{"formula": "c-elemental silicon", "case": "Ge–Cr complex (Ge_Si–Cr_i), charge +1, spin 5/2, about C2v symmetry, nucleus: Si with 3 Si at 2.33 to 2.41 Å, 1 Ge at 2.46 Å and 1 Cr at 2.49 Å, 2.49 Å from the atom with the most spin, mean of 2 alike", "xc": "DFT-HSE06", "remark": "the isotropic part lacks core polarization", "principal ²⁹Si hyperfine value (smallest in size) [MHz]": 7.52, "principal ²⁹Si hyperfine value (middle in size) [MHz]": 7.66, "principal ²⁹Si hyperfine value (largest in size) [MHz]": 9.61}
{"formula": "amorphous HfO2 with 6.7 OH per nm²", "case": "reaction Hf(NMe2)4 → HfC8H24N4(H)* (in which the surface's O-H bond parts, with what it took from the surface in brackets; Hf(NMe2)4 = tetrakis(dimethylamido)hafnium) at a full inhibitor layer of bis(dimethylamino)dimethylsilane (bound by SiMe2(NMe2)2 + H* → SiC4H12N* + C2H7N; 1.7 per nm²), 1.19 nm² cell, gas at 10 Pa", "xc": "transition-state theory on ωB97M-V//r2SCAN+rVV10", "remark": "not checked against measurements; a product has no bond to the surface, and might desorb; one patch of a glass that a learned potential made; the product can fall back, so it assumes a further step that takes 1 s; with estimated vibrations", "log10 of the net rate per site in s⁻¹, ignoring competing reactions (150 °C)": -17.4, "log10 of the net rate per site in s⁻¹, ignoring competing reactions (250 °C)": -18.0, "log10 of the net rate per site in s⁻¹, ignoring competing reactions (350 °C)": -18.5}
{"formula": "zincite (zinc(II) oxide)", "case": "Zn-site Cd (CdZn), charge state 0, defect concentration 1×10²⁰ cm⁻³, orientational average", "xc": "PBEsol (partly with r2SCAN force constants) + T-matrix and Boltzmann transport", "remark": "the same calculation in r2SCAN missed its lab check", "lattice thermal conductivity at 200 K [W/(m K)]": 49.9, "lattice thermal conductivity at 400 K [W/(m K)]": 24.4, "lattice thermal conductivity at 600 K [W/(m K)]": 15.6}
{"formula": "amorphous Ga-Zn oxide (Ga:Zn = 5:1)", "case": "O atom (bonded to 3 Ga; 3.42 Å from the defect) (the lower in coupling of 2 such) at an O vacancy holding one H (charge +1; as H on metal; the missing O was bonded to 2 Ga and 1 Zn; nearest metals Ga at 1.9 Å, Ga at 2.0 Å, Ga at 3.2 Å, Ga at 3.3 Å and Zn at 3.5 Å)", "xc": "HSE06 on r2SCAN geometries", "remark": "such values missed their lab check; a learned potential made the glass", "quadrupole coupling C_Q of ¹⁷O [MHz]": 5.61}
{"formula": "gas-phase dissociative ionization e⁻ + Zr(OiPr)2 → Zr(OiPr) + OiPr⁺ (rearranged) + 2 e⁻", "xc": "PBE0-D3(BJ)//ωB97X-D3(BJ)", "remark": "not checked against measurements; a ground state's spin is unsure", "thermochemical threshold energy at 0 K [eV]": 10.62}
{"formula": "reaction of Sc(CH3CH(CH2)CH3)I2* with H* to form ScI2* and CH3CH(CH3)CH3* on Al/Sc-terminated Al3Sc(111)", "xc": "harmonic transition-state theory on rev-vdW-DF2", "remark": "this method missed its lab check on barriers; the saddle is only one stage's, and another may be higher; DFT didn't follow the whole path", "log10 of the forward rate constant in s⁻¹ (200 °C, per site at unit coverages)": 5.0, "log10 of the forward rate constant in s⁻¹ (300 °C, per site at unit coverages)": 6.5, "log10 of the forward rate constant in s⁻¹ (400 °C, per site at unit coverages)": 7.5, "log10 of the backward rate constant in s⁻¹ (300 °C, per site at unit coverages)": 7.3}
{"formula": "surface reaction cyclo[C(C)CCHCHCH]* → CCHCHCHCC* over the Al/Ni-terminated (110) plane of NiAl", "xc": "harmonic transition-state theory on r2SCAN+rVV10//rev-vdW-DF2", "remark": "the same calculation in rev-vdW-DF2 missed its lab check on barriers", "log10 of the forward rate constant in s⁻¹ (200 °C)": 7.5, "log10 of the forward rate constant in s⁻¹ (300 °C)": 8.6, "log10 of the forward rate constant in s⁻¹ (400 °C)": 9.4, "log10 of the backward rate constant in s⁻¹ (300 °C)": 8.0}
{"formula": "RuOF4/Ru(0001)", "xc": "rev-vdW-DF2", "shortest bond from adsorbate Ru to surface Ru [Å]": 2.46, "shortest bond from adsorbate F to surface Ru [Å]": 2.10, "shortest bond from adsorbate O to surface Ru [Å]": 2.01, "longest Ru-F bond length within the adsorbate [Å]": 2.09, "Ru-O bond length within the adsorbate [Å]": 2.06}
{"formula": "CH3C(a) → CH2C(a) + H(a) on the Rh(111) facet", "xc": "r2SCAN+rVV10//rev-vdW-DF2", "remark": "the same calculation in rev-vdW-DF2 missed its lab check; the slab's lower magnetic state isn't used", "activation barrier from the adsorbed reactant [eV]": 0.82}
{"formula": "bare Cu(111) slab", "case": "reaction Si2Cl6 → Si(SiCl3)Cl2* + Cl* at a full inhibitor layer of butanethiol (bound by BuSH → C4H9S* + ½ H2; 6.1 per nm²), 1.48 nm² surface unit cell, gas-phase pressure of 10 Pa", "xc": "transition-state theory on optB88-vdW//r2SCAN+rVV10", "remark": "not checked against measurements; a surface atom is drawn up, over an unknown barrier; from a constrained structure, not a true saddle; its electronic state is in doubt; the final products' energy is unknown; with estimated vibrations", "log10 of the net rate per site in s⁻¹, ignoring competing reactions (250 °C)": -17.0, "log10 of the net rate per site in s⁻¹, ignoring competing reactions (400 °C)": -13.2, "log10 of the net rate per site in s⁻¹, ignoring competing reactions (550 °C)": -10.8}
{"formula": "NbAs (niobium monoarsenide)", "sg": "I41md", "case": "free-standing 1.77 nm thick (001) film, 12 atomic layers thick, inequivalent surfaces, Nb termination on top, 300 K, current along the high-conductivity in-plane <100> axis, atomic-sphere projection", "xc": "DFT-r2SCAN", "remark": "magnetic here, unlike the bulk, perhaps spuriously", "share of the ballistic conductance (layer 7 from the top, Nb) [%]": 12.2, "share of the ballistic conductance (layer 8 from the top, As) [%]": 1.5, "share of the ballistic conductance (layer 9 from the top, Nb) [%]": 9.5, "share of the ballistic conductance (layer 10 from the top, As) [%]": 2.0, "share of the ballistic conductance (layer 11 from the top, Nb) [%]": 11.8, "share of the ballistic conductance (layer 12 from the top, As) [%]": 11.0}
{"formula": "polar orthorhombic (Pca21) ZrO2 with Y on 6.25% of the cation sites and compensating vacancies on 1.56% of the O sites", "case": "(111) film at -1% biaxial strain, one quasi-random Zr30Y2O63 cell, single domain, axis 1 the long one and 3 along the polarization as counted from fluorite", "xc": "DFT-PBEsol", "remark": "not checked against measurements", "piezoelectric constant e33 [C/m²]": -1.54, "piezoelectric constant e31 [C/m²]": -0.89, "piezoelectric constant e32 [C/m²]": -1.67, "piezoelectric constant e15 [C/m²]": -0.13, "piezoelectric constant e24 [C/m²]": 0.78}